scalar-relativistic LDA gives an isolated pair of neutral H and Ir atoms (lowest electronic state found, spin-unrestricted) (remark: unlike r2SCAN's) a 2M_S at R = 0.6 Å of 2, a 2M_S at R = 0.7 Å of 2 and a 2M_S at R = 0.8 Å of 2.
scalar-relativistic CCSD(T) gives an isolated system of one neutral sulfur atom and one neutral tungsten atom (lowest electronic state found, spin-unrestricted) (remark: less sure, as one determinant describes the pair poorly; unlike r2SCAN's) a 2M_S at R = 1.8 Å of 2 and a 2M_S at R = 2 Å of 2.
scalar-relativistic Hartree-Fock gives an isolated system of one neutral cadmium atom and one neutral hafnium atom (lowest electronic state found, spin-unrestricted) (remark: unlike r2SCAN's) a 2M_S at R = 0.7 Å of 6, a 2M_S at R = 2.2 Å of 4 and a 2M_S at R = 2.4 Å of 4.
scalar-relativistic CCSD(T) gives an isolated pair of neutral Tc and Ir atoms (lowest electronic state found, spin-unrestricted) (remark: less sure, as one determinant describes the pair poorly; unlike r2SCAN's) a 2M_S at R = 1.8 Å of 0.00.
scalar-relativistic r²SCAN predicts that an isolated pair of neutral Ar and Bi atoms (lowest electronic state found, spin-unrestricted) has a 2M_S at R = 0.3 Å of 1, a 2M_S at R = 0.35 Å of 1, a 2M_S at R = 0.4 Å of 1, a 2M_S at R = 0.45 Å of 1, a 2M_S at R = 0.5 Å of 3 and a 2M_S at R = 0.6 Å of 3.
scalar-relativistic r²SCAN predicts that an isolated system of one neutral lithium atom and one neutral chlorine atom (lowest electronic state found, spin-unrestricted) (remark: spin-contaminated, so the true ground state's may differ) has a 2M_S at R = 0.05 Å of 0.00 and a 2M_S at R = 0.07 Å of 0.00.
scalar-relativistic r²SCAN gives an isolated system of one neutral neon atom and one neutral palladium atom (lowest electronic state found, spin-unrestricted) a 2M_S at R = 1.2 Å of 0.00, a 2M_S at R = 1.3 Å of 0.00, a 2M_S at R = 1.4 Å of 0.00, a 2M_S at R = 1.5 Å of 0.00, a 2M_S at R = 1.6 Å of 0.00 and a 2M_S at R = 1.8 Å of 0.00.
scalar-relativistic Hartree-Fock predicts that an isolated pair of neutral Mn and In atoms (lowest electronic state found, spin-unrestricted) (remark: unlike r2SCAN's) has a 2M_S at R = 0.3 Å of 0.00, a 2M_S at R = 0.5 Å of 2, a 2M_S at R = 0.6 Å of 2, a 2M_S at R = 0.7 Å of 2, a 2M_S at R = 0.9 Å of 2 and a 2M_S at R = 1.1 Å of 6.
scalar-relativistic r²SCAN gives an isolated system of one neutral molybdenum atom and one neutral ruthenium atom (lowest electronic state found, spin-unrestricted) a 2M_S at R = 0.3 Å of 2, a 2M_S at R = 0.35 Å of 2, a 2M_S at R = 0.6 Å of 4, a 2M_S at R = 0.7 Å of 4, a 2M_S at R = 0.8 Å of 2 and a 2M_S at R = 0.9 Å of 2.
scalar-relativistic r²SCAN predicts that an isolated system of one neutral krypton atom and one neutral lanthanum atom (lowest electronic state found, spin-unrestricted) has a 2M_S at R = 3 Å of 3, a 2M_S at R = 3.25 Å of 3 and a 2M_S at R = 3.5 Å of 3.
scalar-relativistic r²SCAN predicts that an isolated system of one neutral fluorine atom and one neutral silicon atom (lowest electronic state found, spin-unrestricted) has a 2M_S at R = 0.8 Å of 1, a 2M_S at R = 0.9 Å of 1, a 2M_S at R = 1 Å of 1, a 2M_S at R = 1.1 Å of 1, a 2M_S at R = 1.2 Å of 1 and a 2M_S at R = 1.3 Å of 1.
scalar-relativistic MP2 gives an isolated system of one neutral strontium atom and one neutral iodine atom (lowest electronic state found, spin-unrestricted) (remark: unlike r2SCAN's) a 2M_S at R = 1.4 Å of 1.